* Ho(SeO3)Cl (Pnma), at 600 K: r2SCAN meta-GGA lattice component of thermal conductivity (κl) 1.2 W/m-K, isotopically pure κph 1.2 W/m-K, lattice thermal conductivity κL for 100 nm grains 1.1 W/m-K, lattice thermal diffusivity (D_lat) 0.58 mm²/s, isochoric heat capacity per unit volume 2.12 MJ/(m³ K), heat-capacity-weighted phonon–phonon linewidth in per cent of frequency 7.2
* HoAgTe2 (P-421m), at 300 K: r2SCAN+rVV10 κ_lat (a axis) 1.2 W/m-K, κph ∥ b 1.2 W/m-K, c-axis phonon thermal conductivity kph 1.2 W/m-K
* Bi2 Br1 O4 Pr1 (P4/mmm), 600 K: r2SCAN meta-GGA lattice component of thermal conductivity (κl) 2.7 W/m-K, isotopically pure κph 2.7 W/m-K, lattice thermal conductivity κL for 100 nm grains 2.3 W/m-K, lattice thermal diffusivity (D_lat) 1.3 mm²/s, isochoric heat capacity per unit volume 2.17 MJ/(m³ K), heat-capacity-weighted phonon–phonon linewidth in per cent of frequency 7.4
* chalcopyrite CuAlS2 (I-42d), at 300 K: r2SCAN meta-GGA κ_lat (a axis) 7.1 W/m-K, κph ∥ b 7.1 W/m-K, c-axis phonon thermal conductivity kph 6.8 W/m-K
* Ag1 Ba1 Sc1 Se3 (Cmcm), 300 K: r2SCAN+rVV10 lattice component of thermal conductivity (κl) 1.5 W/m-K, isotopically pure κph 1.5 W/m-K, lattice thermal conductivity κL for 100 nm grains 1.2 W/m-K, lattice thermal diffusivity (D_lat) 0.92 mm²/s, isochoric heat capacity per unit volume 1.59 MJ/(m³ K), heat-capacity-weighted phonon–phonon linewidth in per cent of frequency 3.7
* Ba2TbNbO6 (I4/m), at 300 K: r2SCAN meta-GGA κ_lat (a axis) 1.6 W/m-K, κph ∥ b 1.6 W/m-K, c-axis phonon thermal conductivity kph 1.6 W/m-K
* CaGa2S4 (Fddd), at 300 K: r2SCAN meta-GGA κ_lat (a axis) 2.9 W/m-K, κph ∥ b 2.1 W/m-K, c-axis phonon thermal conductivity kph 1.5 W/m-K
* B2 Ca1 O6 Pt1 (R3̄), 300 K: r2SCAN meta-GGA κ_lat (a axis) 18 W/m-K, κph ∥ b 18 W/m-K, c-axis phonon thermal conductivity kph 7.7 W/m-K